{"compound": "clean Si(001)-(2×1) under −1.5% biaxial strain", "system": "reaction PH3(g) → PH2* + H* (dissociative adsorption) at the two atoms of one dimer (bare Si and bare Si), 2.29 nm² surface cell", "method": "transition-state theory on rev-vdW-DF2//r²SCAN+rVV10", "remark": "r2SCAN+rVV10 missed its lab check on barriers", "decadic logarithm of the rate per available site in 1/s, from the gas phase over the barrier, at 1 Torr and 600 °C": 4.5, "decadic logarithm of the rate per available site in 1/s, from the gas phase over the barrier, at 1 Torr and 800 °C": 4.1, "decadic logarithm of the rate per available site in 1/s, from the gas phase over the barrier, at 1 Torr and 1000 °C": 3.9, "common logarithm of the rate constant in s⁻¹ for the adsorbed reactant to cross the barrier at 400 °C": 7.8, "common logarithm of the rate constant in s⁻¹ for the adsorbed reactant to cross the barrier at 600 °C": 8.9, "common logarithm of the rate constant in s⁻¹ for the adsorbed reactant to cross the barrier at 800 °C": 9.6}
{"compound": "α-cristobalite SiO2(101) with 4.9 single silanols per nm²", "system": "reaction OH* + MeSO3H → O3SMe* + H2O (surface group's replacement), 1.63 nm² cell", "method": "transition-state theory on ωB97M-V//r²SCAN+rVV10", "remark": "not checked against measurements", "decadic logarithm of the rate per available site in 1/s, from the gas phase over the barrier, at 1 Torr and 200 °C": 0.6, "decadic logarithm of the rate per available site in 1/s, from the gas phase over the barrier, at 1 Torr and 300 °C": 0.5, "decadic logarithm of the rate per available site in 1/s, from the gas phase over the barrier, at 1 Torr and 400 °C": 0.5, "common logarithm of the rate constant in s⁻¹ for the adsorbed reactant to cross the barrier at 100 °C": 0.2, "common logarithm of the rate constant in s⁻¹ for the adsorbed reactant to cross the barrier at 200 °C": 2.7, "common logarithm of the rate constant in s⁻¹ for the adsorbed reactant to cross the barrier at 300 °C": 4.4}
{"compound": "Ge(001)-(2×1):H surface, apart from the reacting sites", "system": "reaction Si2H6(g) → SiH3* + SiH3* (dissociative adsorption) at the two atoms of one dimer (bare Ge and bare Ge), 2.56 nm² surface cell", "method": "transition-state theory on HSE06-D3(BJ)//r²SCAN+rVV10 with a ωB97M-V cluster correction", "remark": "r2SCAN+rVV10 missed its lab check on barriers", "decadic logarithm of the rate per available site in 1/s, from the gas phase over the barrier, at 1 Torr and 300 °C": 2.5, "decadic logarithm of the rate per available site in 1/s, from the gas phase over the barrier, at 1 Torr and 400 °C": 2.4, "decadic logarithm of the rate per available site in 1/s, from the gas phase over the barrier, at 1 Torr and 500 °C": 2.3, "common logarithm of the rate constant in s⁻¹ for the adsorbed reactant to cross the barrier at 300 °C": 8.7, "common logarithm of the rate constant in s⁻¹ for the adsorbed reactant to cross the barrier at 400 °C": 9.1, "common logarithm of the rate constant in s⁻¹ for the adsorbed reactant to cross the barrier at 500 °C": 9.5}
{"compound": "Si0.5Ge0.5(100)(2×1) with one H per dimer atom", "system": "etch step (*Ge)Ge(OH)3 + H2O(g) → *GeH + Ge(OH)4(g) (H2O breaking the last Ge-Ge back bond; once the site has reacted with 2 H2O), 1.22 nm² surface cell", "method": "transition-state theory on ωB97M-V//r²SCAN+rVV10", "remark": "r2SCAN+rVV10 missed its lab check on barriers; one random arrangement of the alloy", "log10 of the rate in s⁻¹ at which a free site reacts over the barrier with the gas at 1 Torr, 25 °C": -23.4, "log10 of the rate in s⁻¹ at which a free site reacts over the barrier with the gas at 1 Torr, 250 °C": -12.7, "log10 of the rate in s⁻¹ at which a free site reacts over the barrier with the gas at 1 Torr, 600 °C": -6.9, "lg(k/s⁻¹) at 25 °C, reactant already adsorbed": -19.6, "lg(k/s⁻¹) at 250 °C, reactant already adsorbed": -6.2, "lg(k/s⁻¹) at 600 °C, reactant already adsorbed": 0.8}
{"compound": "otherwise H-passivated 4H-SiC(000-1) surface with bilayer-high steps", "system": "reaction H2(g) + Cl* → H* + HCl(g) (exchange with a surface group; the two bonds swap partners) at a surface Si atom at a step's edge, H bonded to a neighbouring Si, A = 2.62 nm² per cell", "method": "transition-state theory on rev-vdW-DF2//r²SCAN+rVV10", "remark": "not checked against measurements", "decadic logarithm of the rate per available site in 1/s, from the gas phase over the barrier, at 1 Torr and 1100 °C": -3.7, "decadic logarithm of the rate per available site in 1/s, from the gas phase over the barrier, at 1 Torr and 1350 °C": -2.3, "decadic logarithm of the rate per available site in 1/s, from the gas phase over the barrier, at 1 Torr and 1600 °C": -1.3}